Relaxed structures from a DFT study of CH2CHCH adsorbed on Si-terminated MnP-type RhSi(011) (axes b < a < c) precovered with 6.3 Cl per nm²

They can include metastable forms and reference structures, such as a clean host or a free molecule. Learned potentials proposed many of the starting structures, and made any amorphous part.

A slab (C3Cl10H4Rh48Si48), relaxed in rev-vdW-DF2 with the first 48 atoms held:
113
Lattice="13.2151 0 0 -5.5688 11.9845 0 0 0 22.5" pbc="T T F"
Si 12.645 1.027 6
Si 5.431 1.414 6
Si 7.949 4.023 6
Si 0.735 4.41 6
Si 3.253 7.019 6
Si 9.255 7.406 6
Si -1.443 10.016 6
Si 4.559 10.403 6
Rh 10.353 0.718 6.726
Rh 1.421 2.201 6.726
Rh 5.657 3.714 6.726
Rh 9.94 5.197 6.726
Rh 0.961 6.71 6.726
Rh 5.244 8.194 6.726
Rh -3.735 9.707 6.726
Rh 0.548 11.19 6.726
Rh 3.475 0.243 6.992
Rh 7.711 1.756 6.992
Rh -1.221 3.239 6.992
Rh 3.015 4.752 6.992
Rh 7.298 6.235 6.992
Rh -1.681 7.748 6.992
Rh 2.602 9.231 6.992
Rh 6.838 10.744 6.992
Si 3.701 2.543 7.718
Si 9.702 2.93 7.718
Si -0.995 5.539 7.718
Si 5.006 5.926 7.718
Si 7.524 8.535 7.718
Si 0.31 8.922 7.718
Si 2.828 11.531 7.718
Si -4.386 11.918 7.718
Si 0.161 2.173 8.795
Si 6.162 2.559 8.795
Si 8.68 5.169 8.795
Si 1.466 5.556 8.795
Si 3.984 8.165 8.795
Si -3.23 8.552 8.795
Si -0.712 11.161 8.795
Si 5.289 11.548 8.795
Rh 6.848 0.35 9.521
Rh 11.084 1.863 9.521
Rh 2.152 3.346 9.521
Rh 6.388 4.859 9.521
Rh -2.544 6.343 9.521
Rh 1.692 7.856 9.521
Rh 5.975 9.339 9.521
Rh -3.004 10.852 9.521
Rh 4.235 1.4 9.7
Rh 8.433 2.929 9.703
Rh 8.061 7.389 9.711
Rh -0.954 8.92 9.702
Rh -0.466 4.393 9.81
Rh 3.747 5.93 9.802
Rh 3.357 10.375 9.763
Rh 7.577 11.923 9.805
Si 9.101 0.719 10.47
Si 1.954 1.087 10.469
Si 4.414 3.713 10.518
Si 10.451 4.074 10.482
Si -0.273 6.712 10.469
Si 5.777 7.09 10.482
Si 8.23 9.709 10.495
Si 1.075 10.062 10.497
Si 11.622 0.785 11.602
Si 0.971 3.386 11.626
Si 2.256 6.803 11.622
Si 5.653 0.446 11.685
Si 6.972 3.833 11.708
Si 9.47 6.421 11.699
Si 4.852 9.467 11.674
Si -2.412 9.779 11.651
Rh 3.327 0.163 12.144
Rh -1.683 7.559 12.149
Rh 7.703 1.602 12.17
Rh 7.142 6.185 12.183
Rh 2.489 9.117 12.319
Rh 5.003 2.631 12.446
Rh -1.347 2.991 12.406
Rh 9.255 4.136 12.434
Rh 2.949 4.58 12.352
Rh 8.818 8.628 12.426
Rh -0.167 10.134 12.42
Rh 0.307 5.585 12.496
Rh 4.519 7.157 12.487
Rh 6.795 10.66 12.473
Rh 4.108 11.638 12.455
Rh 0.72 1.145 12.571
Si 9.811 1.952 13.311
Si 2.804 2.203 13.326
Si 5.255 4.964 13.282
Si -1.984 5.331 13.284
Si 0.398 7.964 13.288
Si 6.59 8.293 13.317
Si -4.013 10.89 13.269
Si 1.807 11.35 13.251
C -0.534 2.094 14.095
Cl 1.666 4.962 14.431
Cl 3.404 8.224 14.409
C 6.416 11.533 14.451
C 12.77 0.787 14.613
H 5.328 11.67 14.569
H -0.041 2.859 14.709
H 6.752 10.755 15.143
Cl 5.58 4.736 15.316
Cl -2.34 5.544 15.317
Cl 0.222 8.092 15.345
Cl -3.555 10.547 15.275
Cl 1.531 11.526 15.297
H 0.292 0.71 15.427
Cl 2.986 2.083 15.396
Cl 9.657 2.057 15.387
Cl 6.709 8.181 15.393

A slab (C3Cl10H4Rh48Si48), relaxed in rev-vdW-DF2 with the first 48 atoms held:
113
Lattice="13.2151 0 0 -5.5688 11.9845 0 0 0 22.5" pbc="T T F"
Si 12.645 1.027 6
Si 5.431 1.414 6
Si 7.949 4.023 6
Si 0.735 4.41 6
Si 3.253 7.019 6
Si 9.255 7.406 6
Si -1.443 10.016 6
Si 4.559 10.403 6
Rh 10.353 0.718 6.726
Rh 1.421 2.201 6.726
Rh 5.657 3.714 6.726
Rh 9.94 5.197 6.726
Rh 0.961 6.71 6.726
Rh 5.244 8.194 6.726
Rh -3.735 9.707 6.726
Rh 0.548 11.19 6.726
Rh 3.475 0.243 6.992
Rh 7.711 1.756 6.992
Rh -1.221 3.239 6.992
Rh 3.015 4.752 6.992
Rh 7.298 6.235 6.992
Rh -1.681 7.748 6.992
Rh 2.602 9.231 6.992
Rh 6.838 10.744 6.992
Si 3.701 2.543 7.718
Si 9.702 2.93 7.718
Si -0.995 5.539 7.718
Si 5.006 5.926 7.718
Si 7.524 8.535 7.718
Si 0.31 8.922 7.718
Si 2.828 11.531 7.718
Si -4.386 11.918 7.718
Si 0.161 2.173 8.795
Si 6.162 2.559 8.795
Si 8.68 5.169 8.795
Si 1.466 5.556 8.795
Si 3.984 8.165 8.795
Si -3.23 8.552 8.795
Si -0.712 11.161 8.795
Si 5.289 11.548 8.795
Rh 6.848 0.35 9.521
Rh 11.084 1.863 9.521
Rh 2.152 3.346 9.521
Rh 6.388 4.859 9.521
Rh -2.544 6.343 9.521
Rh 1.692 7.856 9.521
Rh 5.975 9.339 9.521
Rh -3.004 10.852 9.521
Rh -0.454 4.39 9.713
Rh 3.738 5.923 9.71
Rh -0.943 8.929 9.732
Rh 3.356 10.389 9.718
Rh 7.561 11.919 9.734
Rh 4.234 1.405 9.789
Rh 8.447 2.934 9.8
Rh 8.047 7.373 9.751
Si 9.107 0.714 10.517
Si 1.932 1.089 10.519
Si 4.415 3.716 10.47
Si 10.486 4.08 10.489
Si -0.282 6.713 10.48
Si 5.765 7.064 10.486
Si 8.235 9.717 10.479
Si 1.048 10.067 10.51
Si 5.686 0.393 11.615
Si 11.684 0.843 11.644
Si 6.952 3.794 11.608
Si -2.404 9.765 11.62
Si 0.951 3.349 11.712
Si 9.527 6.426 11.653
Si 2.26 6.784 11.694
Si 4.782 9.433 11.686
Rh -1.381 3.177 12.212
Rh 3.001 4.536 12.161
Rh -1.651 7.56 12.236
Rh 2.443 9.147 12.171
Rh 7.172 6.107 12.295
Rh 6.822 10.577 12.272
Rh 3.414 0.087 12.36
Rh 7.66 1.58 12.36
Rh 0.325 5.58 12.403
Rh 4.525 7.14 12.417
Rh 8.817 8.586 12.389
Rh 4.155 11.626 12.444
Rh 0.752 1.092 12.507
Rh 5.028 2.615 12.499
Rh 9.201 4.15 12.477
Rh -0.168 10.148 12.601
Si 6.54 8.309 13.237
Si 9.967 1.968 13.29
Si 2.735 2.307 13.319
Si 5.082 4.968 13.289
Si -1.918 5.313 13.286
Si 0.543 7.913 13.294
Si 1.945 11.203 13.316
Si -4.005 10.774 13.373
C -1.25 11.476 14.135
Cl 6.458 2.089 14.444
Cl 8.059 5.2 14.39
H 5.16 0.086 14.504
Cl 7.284 11.744 14.477
C -3.206 10.155 15.005
C -1.777 10.552 15.002
H -3.372 9.079 15.191
Cl 10.194 1.847 15.348
Cl 4.875 5.146 15.342
Cl 0.99 7.622 15.305
Cl 6.397 8.455 15.306
Cl 2.479 2.456 15.378
Cl -1.915 5.441 15.357
Cl 2.157 11.102 15.385
H -3.693 10.684 15.847
H -1.157 10.236 15.854

A slab (C3Cl10H4Rh48Si48), relaxed in rev-vdW-DF2 with the first 48 atoms held:
113
Lattice="13.2151 0 0 -5.5688 11.9845 0 0 0 22.5" pbc="T T F"
Si 12.645 1.027 6
Si 5.431 1.414 6
Si 7.949 4.023 6
Si 0.735 4.41 6
Si 3.253 7.019 6
Si 9.255 7.406 6
Si -1.443 10.016 6
Si 4.559 10.403 6
Rh 10.353 0.718 6.726
Rh 1.421 2.201 6.726
Rh 5.657 3.714 6.726
Rh 9.94 5.197 6.726
Rh 0.961 6.71 6.726
Rh 5.244 8.194 6.726
Rh -3.735 9.707 6.726
Rh 0.548 11.19 6.726
Rh 3.475 0.243 6.992
Rh 7.711 1.756 6.992
Rh -1.221 3.239 6.992
Rh 3.015 4.752 6.992
Rh 7.298 6.235 6.992
Rh -1.681 7.748 6.992
Rh 2.602 9.231 6.992
Rh 6.838 10.744 6.992
Si 3.701 2.543 7.718
Si 9.702 2.93 7.718
Si -0.995 5.539 7.718
Si 5.006 5.926 7.718
Si 7.524 8.535 7.718
Si 0.31 8.922 7.718
Si 2.828 11.531 7.718
Si -4.386 11.918 7.718
Si 0.161 2.173 8.795
Si 6.162 2.559 8.795
Si 8.68 5.169 8.795
Si 1.466 5.556 8.795
Si 3.984 8.165 8.795
Si -3.23 8.552 8.795
Si -0.712 11.161 8.795
Si 5.289 11.548 8.795
Rh 6.848 0.35 9.521
Rh 11.084 1.863 9.521
Rh 2.152 3.346 9.521
Rh 6.388 4.859 9.521
Rh -2.544 6.343 9.521
Rh 1.692 7.856 9.521
Rh 5.975 9.339 9.521
Rh -3.004 10.852 9.521
Rh 4.235 1.399 9.701
Rh 8.433 2.929 9.703
Rh 8.061 7.389 9.712
Rh -0.954 8.92 9.702
Rh -0.466 4.393 9.811
Rh 3.747 5.929 9.801
Rh 3.357 10.374 9.764
Rh 7.577 11.922 9.804
Si 9.101 0.719 10.47
Si 1.953 1.087 10.469
Si 4.414 3.712 10.518
Si 10.45 4.074 10.481
Si -0.272 6.712 10.468
Si 5.776 7.089 10.48
Si 8.23 9.708 10.495
Si 1.076 10.062 10.498
Si 11.623 0.784 11.6
Si 0.97 3.384 11.627
Si 2.256 6.802 11.622
Si 5.653 0.445 11.686
Si 6.971 3.831 11.707
Si 9.47 6.421 11.699
Si 4.85 9.466 11.673
Si -2.411 9.779 11.651
Rh 3.327 0.162 12.144
Rh -1.683 7.559 12.148
Rh 7.702 1.601 12.171
Rh 7.142 6.184 12.182
Rh 2.49 9.115 12.322
Rh 5.002 2.63 12.447
Rh -1.348 2.989 12.405
Rh 9.254 4.136 12.434
Rh 2.948 4.58 12.352
Rh 8.818 8.628 12.426
Rh -0.166 10.133 12.422
Rh 0.305 5.584 12.496
Rh 4.519 7.155 12.488
Rh 6.792 10.657 12.471
Rh 4.109 11.639 12.457
Rh 0.719 1.143 12.571
Si 9.811 1.953 13.311
Si 2.802 2.201 13.327
Si 5.254 4.962 13.282
Si -1.985 5.331 13.283
Si 0.397 7.963 13.288
Si 6.589 8.292 13.317
Si -4.015 10.889 13.269
Si 1.808 11.348 13.25
C -0.543 2.087 14.093
Cl 1.662 4.962 14.43
Cl 3.408 8.216 14.411
C 6.404 11.527 14.449
C 12.76 0.78 14.611
H 5.316 11.664 14.565
H -0.052 2.851 14.71
H 6.737 10.748 15.141
Cl 5.584 4.73 15.315
Cl -2.343 5.546 15.316
Cl 0.22 8.092 15.345
Cl -3.557 10.544 15.275
Cl 1.535 11.524 15.298
H 0.281 0.703 15.426
Cl 2.984 2.08 15.397
Cl 9.651 2.062 15.387
Cl 6.712 8.175 15.392

A slab (C3Cl10H4Rh48Si48), relaxed in rev-vdW-DF2 with the first 48 atoms held:
113
Lattice="13.2151 0 0 -5.5688 11.9845 0 0 0 22.5" pbc="T T F"
Si 12.645 1.027 6
Si 5.431 1.414 6
Si 7.949 4.023 6
Si 0.735 4.41 6
Si 3.253 7.019 6
Si 9.255 7.406 6
Si -1.443 10.016 6
Si 4.559 10.403 6
Rh 10.353 0.718 6.726
Rh 1.421 2.201 6.726
Rh 5.657 3.714 6.726
Rh 9.94 5.197 6.726
Rh 0.961 6.71 6.726
Rh 5.244 8.194 6.726
Rh -3.735 9.707 6.726
Rh 0.548 11.19 6.726
Rh 3.475 0.243 6.992
Rh 7.711 1.756 6.992
Rh -1.221 3.239 6.992
Rh 3.015 4.752 6.992
Rh 7.298 6.235 6.992
Rh -1.681 7.748 6.992
Rh 2.602 9.231 6.992
Rh 6.838 10.744 6.992
Si 3.701 2.543 7.718
Si 9.702 2.93 7.718
Si -0.995 5.539 7.718
Si 5.006 5.926 7.718
Si 7.524 8.535 7.718
Si 0.31 8.922 7.718
Si 2.828 11.531 7.718
Si -4.386 11.918 7.718
Si 0.161 2.173 8.795
Si 6.162 2.559 8.795
Si 8.68 5.169 8.795
Si 1.466 5.556 8.795
Si 3.984 8.165 8.795
Si -3.23 8.552 8.795
Si -0.712 11.161 8.795
Si 5.289 11.548 8.795
Rh 6.848 0.35 9.521
Rh 11.084 1.863 9.521
Rh 2.152 3.346 9.521
Rh 6.388 4.859 9.521
Rh -2.544 6.343 9.521
Rh 1.692 7.856 9.521
Rh 5.975 9.339 9.521
Rh -3.004 10.852 9.521
Rh 4.227 1.393 9.739
Rh 8.437 2.931 9.711
Rh 3.748 5.949 9.746
Rh 8.055 7.387 9.702
Rh -0.946 8.934 9.72
Rh -0.466 4.386 9.766
Rh 3.355 10.393 9.8
Rh 7.57 11.925 9.792
Si 9.113 0.727 10.481
Si 1.944 1.103 10.491
Si 4.397 3.731 10.482
Si 10.468 4.069 10.494
Si -0.29 6.72 10.48
Si 5.761 7.073 10.472
Si 8.232 9.71 10.487
Si 1.046 10.062 10.565
Si 11.659 0.82 11.614
Si 4.781 9.403 11.612
Si 5.684 0.416 11.654
Si 1.007 3.468 11.671
Si 6.963 3.79 11.686
Si 9.469 6.413 11.675
Si 2.246 6.789 11.673
Si -2.438 9.795 11.662
Rh 7.136 6.139 12.14
Rh 7.716 1.567 12.182
Rh -1.704 7.58 12.18
Rh 3.383 0.13 12.28
Rh -1.327 3.131 12.316
Rh 3.044 4.595 12.254
Rh 2.473 9.114 12.336
Rh 6.779 10.571 12.325
Rh 5.013 2.605 12.401
Rh 9.223 4.132 12.417
Rh 8.81 8.59 12.39
Rh 0.703 1.143 12.485
Rh 0.296 5.646 12.451
Rh 4.544 7.157 12.519
Rh 4.168 11.623 12.503
Rh -0.198 10.159 12.553
Si 9.804 1.981 13.309
Si 2.757 2.345 13.266
Si 5.255 4.93 13.27
Si -2.017 5.352 13.251
Si 0.386 7.941 13.34
Si 6.626 8.197 13.299
Si -4.154 10.901 13.25
Si 1.886 11.335 13.314
C -1.466 11.627 14.182
Cl -0.464 2.166 14.402
Cl 3.362 8.123 14.424
Cl 5.556 10.954 14.42
H 5.04 0.102 14.503
C -3.615 10.636 15.052
C -2.176 10.991 15.148
Cl 2.744 2.525 15.337
Cl 5.673 4.675 15.285
Cl -2.327 5.525 15.293
Cl 9.603 2.145 15.362
Cl 0.297 7.872 15.414
Cl 6.902 8.08 15.358
H -3.843 9.625 15.429
Cl 1.788 11.42 15.392
H -4.205 11.335 15.68
H -1.673 10.807 16.109

A slab (C3Cl10H4Rh48Si48), relaxed in rev-vdW-DF2 with the first 48 atoms held:
113
Lattice="13.2151 0 0 -5.5688 11.9845 0 0 0 22.5" pbc="T T F"
Si 12.645 1.027 6
Si 5.431 1.414 6
Si 7.949 4.023 6
Si 0.735 4.41 6
Si 3.253 7.019 6
Si 9.255 7.406 6
Si -1.443 10.016 6
Si 4.559 10.403 6
Rh 10.353 0.718 6.726
Rh 1.421 2.201 6.726
Rh 5.657 3.714 6.726
Rh 9.94 5.197 6.726
Rh 0.961 6.71 6.726
Rh 5.244 8.194 6.726
Rh -3.735 9.707 6.726
Rh 0.548 11.19 6.726
Rh 3.475 0.243 6.992
Rh 7.711 1.756 6.992
Rh -1.221 3.239 6.992
Rh 3.015 4.752 6.992
Rh 7.298 6.235 6.992
Rh -1.681 7.748 6.992
Rh 2.602 9.231 6.992
Rh 6.838 10.744 6.992
Si 3.701 2.543 7.718
Si 9.702 2.93 7.718
Si -0.995 5.539 7.718
Si 5.006 5.926 7.718
Si 7.524 8.535 7.718
Si 0.31 8.922 7.718
Si 2.828 11.531 7.718
Si -4.386 11.918 7.718
Si 0.161 2.173 8.795
Si 6.162 2.559 8.795
Si 8.68 5.169 8.795
Si 1.466 5.556 8.795
Si 3.984 8.165 8.795
Si -3.23 8.552 8.795
Si -0.712 11.161 8.795
Si 5.289 11.548 8.795
Rh 6.848 0.35 9.521
Rh 11.084 1.863 9.521
Rh 2.152 3.346 9.521
Rh 6.388 4.859 9.521
Rh -2.544 6.343 9.521
Rh 1.692 7.856 9.521
Rh 5.975 9.339 9.521
Rh -3.004 10.852 9.521
Rh 8.444 2.945 9.746
Rh -0.464 4.396 9.711
Rh 3.743 5.941 9.701
Rh 3.366 10.386 9.711
Rh 7.567 11.922 9.705
Rh 4.252 1.413 9.806
Rh 8.05 7.391 9.803
Rh -0.949 8.921 9.791
Si 9.11 0.724 10.488
Si 1.938 1.086 10.503
Si 4.418 3.751 10.47
Si 10.451 4.077 10.488
Si -0.281 6.705 10.512
Si 5.746 7.069 10.548
Si 8.236 9.709 10.47
Si 1.087 10.065 10.478
Si 6.926 3.774 11.641
Si 9.46 6.407 11.617
Si -2.441 9.776 11.597
Si 5.696 0.395 11.658
Si 11.656 0.812 11.689
Si 0.957 3.444 11.696
Si 2.287 6.827 11.693
Si 4.773 9.397 11.701
Rh 3.028 4.575 12.146
Rh 7.737 1.571 12.24
Rh -1.379 3.166 12.163
Rh 2.438 9.176 12.198
Rh 6.838 10.566 12.151
Rh 3.316 0.081 12.294
Rh -1.752 7.566 12.346
Rh 0.7 1.16 12.441
Rh 4.989 2.494 12.397
Rh 0.318 5.634 12.445
Rh 7.152 6.066 12.354
Rh 4.151 11.595 12.421
Rh 9.225 4.165 12.537
Rh 4.541 7.149 12.515
Rh 8.839 8.631 12.516
Rh -0.19 10.129 12.478
Si 2.685 2.358 13.248
Si 9.941 1.941 13.275
Si -1.897 5.217 13.316
Si 0.565 7.95 13.292
Si 6.543 8.367 13.303
Si -4.311 10.971 13.307
Si 1.905 11.295 13.281
Si 4.923 5.007 13.577
C 5.492 3.424 14.391
Cl -2.994 7.976 14.426
Cl -1.409 11.077 14.387
H 6.561 3.255 14.547
Cl 8.074 5.258 14.463
C 4.636 2.438 14.889
C 3.165 2.547 15.094
H 5.101 1.501 15.217
Cl 4.013 6.17 15.158
Cl 10.317 1.701 15.303
Cl 0.803 7.836 15.346
Cl 6.351 8.626 15.346
Cl 1.832 11.496 15.35
Cl -1.642 5.088 15.37
Cl -4.526 11.237 15.361
H 2.834 3.522 15.478
H 2.766 1.723 15.7

A slab (Cl10Rh48Si48), relaxed in rev-vdW-DF2 with the first 48 atoms held:
106
Lattice="13.2151 0 0 -5.5688 11.9845 0 0 0 22.5" pbc="T T F"
Si 12.645 1.027 6
Si 5.431 1.414 6
Si 7.949 4.023 6
Si 0.735 4.41 6
Si 3.253 7.019 6
Si 9.255 7.406 6
Si -1.443 10.016 6
Si 4.559 10.403 6
Rh 10.353 0.718 6.726
Rh 1.421 2.201 6.726
Rh 5.657 3.714 6.726
Rh 9.94 5.197 6.726
Rh 0.961 6.71 6.726
Rh 5.244 8.194 6.726
Rh -3.735 9.707 6.726
Rh 0.548 11.19 6.726
Rh 3.475 0.243 6.992
Rh 7.711 1.756 6.992
Rh -1.221 3.239 6.992
Rh 3.015 4.752 6.992
Rh 7.298 6.235 6.992
Rh -1.681 7.748 6.992
Rh 2.602 9.231 6.992
Rh 6.838 10.744 6.992
Si 3.701 2.543 7.718
Si 9.702 2.93 7.718
Si -0.995 5.539 7.718
Si 5.006 5.926 7.718
Si 7.524 8.535 7.718
Si 0.31 8.922 7.718
Si 2.828 11.531 7.718
Si -4.386 11.918 7.718
Si 0.161 2.173 8.795
Si 6.162 2.559 8.795
Si 8.68 5.169 8.795
Si 1.466 5.556 8.795
Si 3.984 8.165 8.795
Si -3.23 8.552 8.795
Si -0.712 11.161 8.795
Si 5.289 11.548 8.795
Rh 6.848 0.35 9.521
Rh 11.084 1.863 9.521
Rh 2.152 3.346 9.521
Rh 6.388 4.859 9.521
Rh -2.544 6.343 9.521
Rh 1.692 7.856 9.521
Rh 5.975 9.339 9.521
Rh -3.004 10.852 9.521
Rh 4.24 1.402 9.71
Rh 8.435 2.939 9.712
Rh -0.447 4.407 9.741
Rh 8.062 7.386 9.71
Rh -0.954 8.924 9.708
Rh 7.564 11.928 9.72
Rh 3.749 5.934 9.796
Rh 3.356 10.375 9.763
Si 9.112 0.731 10.477
Si 1.945 1.075 10.469
Si 4.411 3.714 10.52
Si 10.473 4.066 10.489
Si -0.273 6.707 10.476
Si 5.777 7.083 10.487
Si 8.237 9.716 10.47
Si 1.074 10.065 10.502
Si 2.252 6.814 11.618
Si 5.672 0.463 11.7
Si 11.677 0.838 11.723
Si 0.945 3.407 11.665
Si 6.962 3.832 11.713
Si 9.47 6.405 11.703
Si 4.824 9.454 11.67
Si -2.417 9.799 11.69
Rh 3.34 0.163 12.156
Rh 7.731 1.609 12.203
Rh -1.375 3.189 12.233
Rh 7.13 6.192 12.2
Rh -1.685 7.566 12.154
Rh 6.87 10.588 12.217
Rh 2.949 4.593 12.333
Rh 2.484 9.128 12.317
Rh 9.223 4.142 12.438
Rh 8.842 8.609 12.403
Rh -0.157 10.149 12.429
Rh 4.135 11.624 12.428
Rh 0.741 1.151 12.453
Rh 4.997 2.64 12.458
Rh 0.319 5.649 12.529
Rh 4.509 7.163 12.493
Si 9.93 1.953 13.277
Si 2.763 2.218 13.309
Si 5.247 4.971 13.29
Si -1.988 5.335 13.291
Si 0.39 7.982 13.316
Si 6.599 8.331 13.282
Si -4.145 10.921 13.259
Si 1.842 11.36 13.254
Cl 1.686 4.944 14.427
Cl 3.338 8.162 14.404
Cl 10.225 1.783 15.322
Cl 5.577 4.785 15.325
Cl -2.366 5.546 15.316
Cl 6.607 8.439 15.347
Cl -3.779 10.708 15.286
Cl 1.603 11.569 15.3
Cl 2.971 2.087 15.367
Cl 0.163 8.167 15.364
